Calculated properties

formula	system	method	remark	log10 of the uptake rate on Ru(0001) over that on SiOCH (150 °C)
pristine Ru(0001) against a methylated amorphous SiO$_2$ model of SiOCH bearing 2.8 Si-CH$_3$ and 1.4 OH groups per nm²	initial uptake of tricarbonyl(trimethylenemethane)ruthenium after the inhibitor 2,2,6,6-tetramethyl-3,5-heptanedione (enol) (100 Pa; a layer with a one-molecule gap in each cell wherever it stays), precursor partial pressure 10 Pa	transition-state theory on rev-vdW-DF2//r2SCAN+rVV10 (no better than guessing on published processes)	this method missed its lab check on sticking probabilities; first steps on ideal surfaces, not a film's selectivity; one patch of a glass that a learned potential made; the slab may have a lower form; this approach missed its lab check on selectivity; uptake on Ru(0001) is rough; uptake on SiOCH may be too low	11.3